FePdNi2B2 in Fmm2; MS1 (remark: not the ground state); net spin moment 0.44 μ_B/atom
Mo1 O6 Ti1 V2 in R3, +1.2% biaxial strain in the (11-20) plane; r2SCAN+rVV10 (remark: doubtful); net spin moment 0.20 μ_B/atom
YMnPb in P63/mmc, on the lattice of ScMnPb; HISS; net spin moment 1.54 μ_B/atom
Hf1 S3 Se1 V1 in P3m1; r2SCAN+D3(BJ); net spin moment 0.17 μ_B/atom
Fe5 Ga1 in Cmmm, -1.6% biaxial strain in the (001) plane; MS-PBEl; net spin moment 2.04 μ_B/atom
V6PdSb in Pm-3; r2SCAN-L; net spin moment 0.34 μ_B/atom
Co2 Cu3 Pt1 in P-6m2; LDA (VWN); net spin moment 0.54 μ_B/atom
Bi2 Ce1 Li3 in P-3m1, +1.5% biaxial strain in the (10-10) plane, other dimensions held; HISS; net spin moment 0.17 μ_B/atom